## unsupported (010) nanosheet comprising 6 cationic layers of orthorhombic Pca21-ZrO2, polar axis [001], bare (2×1) slab, 1 Sr on Zr sites and 1 oxygen vacancy per 54 Å², dopants in the topmost cation layer
r²SCAN+rVV10 results
remark: not checked against measurements
E_sol (from rock-salt SrO, releasing m-ZrO2): -1.209 eV per Sr
doping-induced change in the vacuum level difference (dopant-side surface minus opposite surface): -1.39 eV

## a free-standing (110) film of 6 cation layers cut from rutile (P42/mnm) TiO2, 2×1 cell, bare, doped with 1 Sr for Ti and 1 O vacancy per 38 Å² cell, dopants in the outermost cation layer
one-shot HSE06 on r²SCAN+rVV10 orbitals and geometries results
remark: not checked against measurements
solution energy (taking up rock-salt SrO and giving off rutile TiO2): -0.554 eV per Sr